Computed values

PBEsol gives rhombohedral CaPdCuGa intermetallic in R3m an electron-phonon resistivity at 300 K of 13 μΩ cm.
PBEsol predicts that tetragonal CaHfNbIr2 intermetallic in I-4m2 has an electron-phonon resistivity at 300 K of 27 μΩ cm.
PBEsol gives orthorhombic CN2Nb2Ti2 in Imm2 an electron-phonon resistivity at 300 K of 39 μΩ cm.
r2SCAN gives SrAu2Si2 in I4/mmm an electron-phonon resistivity at 300 K of 16 μΩ cm.
r2SCAN predicts that hexagonal NbCu2 intermetallic in P6/mmm has an electron-phonon resistivity at 300 K of 10 μΩ cm.
r2SCAN predicts that tetragonal RuNiRh intermetallic in I4mm has an electron-phonon resistivity at 300 K of 11 μΩ cm.
r2SCAN predicts that tetragonal Mg2YPd3 intermetallic in P4/mmm has an electron-phonon resistivity at 300 K of 10 μΩ cm.
r2SCAN predicts that trigonal niobium titanium nitride NbTiN in P31m (remark: doubtful) has an electron-phonon resistivity at 300 K of 66 μΩ cm.